Formula & Symmetry & Functional & Result \\
\hline
Ag2CuTaTe4 & P-42m, No. 111 & DFT-PBEsol & elastic constant C13 14.51 GPa; elastic constant C33 52.38 GPa; elastic constant C44 13.87 GPa; Hill-averaged Poisson ratio 0.267; longitudinal sound speed in the polycrystalline material 2.558 km s⁻¹; polycrystalline transverse sound velocity 1.442 km s⁻¹ \\
HfMn2Pt9 & P-3m1, No. 164 & DFT-PBEsol & elastic constant C13 162.9 GPa; elastic constant C33 419.7 GPa; elastic constant C44 88.32 GPa; highest spin magnetic moment among all atomic sites 3.850 μB; Hill-averaged Poisson ratio 0.320; longitudinal sound speed in the polycrystalline material 4.520 km s⁻¹ \\
NaLaTi2O6 & R3, No. 146 & DFT (r2SCAN) & elastic constant C13 76.25 GPa; elastic constant C33 243.7 GPa; elastic constant C44 45.51 GPa; Hill-averaged Poisson ratio 0.312; longitudinal sound speed in the polycrystalline material 6.885 km s⁻¹; polycrystalline transverse sound velocity 3.596 km s⁻¹ \\
Zr2CN4 & P-3m1, No. 164 & DFT-PBEsol & elastic constant C13 115.5 GPa; elastic constant C33 320.1 GPa; elastic constant C44 15.08 GPa; Hill-averaged Poisson ratio 0.408; longitudinal sound speed in the polycrystalline material 6.676 km s⁻¹; polycrystalline transverse sound velocity 2.633 km s⁻¹ \\
AuAlS2 & P42/m, No. 84 & DFT-PBEsol & elastic constant C13 8.46 GPa; elastic constant C33 72.75 GPa; elastic constant C44 6.30 GPa; Hill-averaged Poisson ratio 0.241; longitudinal sound speed in the polycrystalline material 2.216 km s⁻¹; polycrystalline transverse sound velocity 1.295 km s⁻¹ \\
Sc2PtPd & P4/mmm, No. 123 & HSE12s & elastic constant C13 114.1 GPa; elastic constant C33 145.9 GPa; elastic constant C44 46.67 GPa; Hill-averaged Poisson ratio 0.365; longitudinal sound speed in the polycrystalline material 4.467 km s⁻¹; polycrystalline transverse sound velocity 2.060 km s⁻¹ \\
KMg4PAs2 & P4/mmm, No. 123 & DFT-PBEsol & elastic constant C13 8.31 GPa; elastic constant C33 42.72 GPa; elastic constant C44 2.33 GPa; Hill-averaged Poisson ratio 0.314 \\
Li2CdI4 & I-42m & DFT-PBEsol & elastic constant C13 9.20 GPa; elastic constant C33 15.48 GPa; elastic constant C44 7.21 GPa; Hill-averaged Poisson ratio 0.303; longitudinal sound speed in the polycrystalline material 1.959 km s⁻¹; polycrystalline transverse sound velocity 1.041 km s⁻¹ \\
ScHfNbO6 & P-31c & DFT-PBEsol & elastic constant C13 112.3 GPa; elastic constant C33 197.0 GPa; elastic constant C44 90.09 GPa; Hill-averaged Poisson ratio 0.288; longitudinal sound speed in the polycrystalline material 6.758 km s⁻¹; polycrystalline transverse sound velocity 3.687 km s⁻¹ \\
CaZnGa2 & R-3m & DFT-PBEsol & elastic constant C13 32.12 GPa; elastic constant C33 63.77 GPa; elastic constant C44 35.11 GPa; polarization-averaged intraband plasma energy 5.448 eV; ω_p (basal plane) 5.852 eV; intraband plasma frequency ω_p (E ∥ c) 4.533 eV \\
MgScNi & I4mm, No. 107 & optPBE-vdW & elastic constant C13 50.41 GPa; elastic constant C33 69.32 GPa; elastic constant C44 42.08 GPa; polarization-averaged intraband plasma energy 4.491 eV; ω_p (basal plane) 4.374 eV; intraband plasma frequency ω_p (E ∥ c) 4.716 eV \\
NaRhSe2 & R-3m, No. 166 & DFT-PBEsol & elastic constant C13 37.10 GPa; elastic constant C33 62.50 GPa; elastic constant C44 22.73 GPa; Hill-averaged Poisson ratio 0.292; longitudinal sound speed in the polycrystalline material 4.040 km s⁻¹; polycrystalline transverse sound velocity 2.188 km s⁻¹ \\